- hexagonal Hf₄GaC₂Se (P-6m2), Ga-site Si (Si_Ga), on 1 of 4 sublattice sites: DFT-PBEsol density of electronic states g(E) within roughly 0.4 eV on either side of the Fermi level 0.246 states/eV per atom
- monoclinic NbW₂S₃Te₃ (Cm), S-site Se (Se_S) (site 2 of 3), on 1 of 9 sublattice sites: HISS density of electronic states g(E) within roughly 0.4 eV on either side of the Fermi level 0.234 states/eV per atom
- tetragonal Hf₅Co₄Pd (P4/mmm), neutral Pd-on-Hf antisite (Pd_Hf) (site 1 of 3), 40 atoms per supercell: DFT-PBEsol density of electronic states g(E) within roughly 0.4 eV on either side of the Fermi level 0.909 states/eV per atom, spin polarization near the Fermi level -1.13 %, maximum local spin moment 0.375 Bohr magnetons
- Ta3AlC2 (P63/mmc): BEEF-vdW density of electronic states g(E) within roughly 0.4 eV on either side of the Fermi level 0.194 states/eV per atom
- L12 TiAl₃, Ti-site Ru (Ru_Ti), Ru doping level: 25%: GAM density of electronic states g(E) within roughly 0.4 eV on either side of the Fermi level 0.640 states/eV per atom
- tetragonal YHf₂Rh₃ (P4/mmm): DFT-HSE06 density of electronic states g(E) within roughly 0.4 eV on either side of the Fermi level 0.520 states/eV per atom
- Ag7Sn (Fm-3m): DFT (LDA) (remark: doubtful) density of electronic states g(E) within roughly 0.4 eV on either side of the Fermi level 0.298 states/eV per atom
- orthorhombic NbMoSSe₃ (Pmm2), S-site P (P_S), on 1 of 4 sublattice sites: HISS density of electronic states g(E) within roughly 0.4 eV on either side of the Fermi level 0.282 states/eV per atom
- B2 PdCu (Pm-3m): DFT-r2SCAN (remark: doubtful: the average over energy may be far from the value at the Fermi level itself, and can even change the other way) density of electronic states g(E) within roughly 0.4 eV on either side of the Fermi level 1.042 states/eV per atom
- tetragonal TiTa₃Mo₄ (P4/mmm): DFT-PBEsol density of electronic states g(E) within roughly 0.4 eV on either side of the Fermi level 0.976 states/eV per atom
- cubic CePt₂ (Fd-3m): r2SCAN+SOC density of electronic states g(E) within roughly 0.4 eV on either side of the Fermi level 0.932 states/eV per atom, maximum local spin moment 0.948 Bohr magnetons, maximum absolute m_orb over all atomic sites 0.192 Bohr magnetons
- orthorhombic BaSrGe₂ (Pmc2₁), neutral Ba vacancy (V_Ba), 32 atoms per supercell: rev-vdW-DF2 density of electronic states g(E) within roughly 0.4 eV on either side of the Fermi level 0.428 states/eV per atom
- cubic PrNi₂ (Fd-3m): mBEEF density of electronic states g(E) within roughly 0.4 eV on either side of the Fermi level 1.487 states/eV per atom, spin polarization near the Fermi level 69.26 %, maximum local spin moment 2.207 Bohr magnetons
- A15 Nb₃Al, Nb-site Co (Co_Nb), on 1 of 24 sublattice sites: AM05 density of electronic states g(E) within roughly 0.4 eV on either side of the Fermi level 1.160 states/eV per atom
- tetragonal MgCoNi₂N (P4/mmm): PBEsol+SOC density of electronic states g(E) within roughly 0.4 eV on either side of the Fermi level 0.693 states/eV per atom, maximum local spin moment 1.078 Bohr magnetons, maximum absolute m_orb over all atomic sites 0.062 Bohr magnetons
- Zr3Sn (Pm-3m), As substituting for Sn, 1 in 8: DFT-r2SCAN density of electronic states g(E) within roughly 0.4 eV on either side of the Fermi level 1.058 states/eV per atom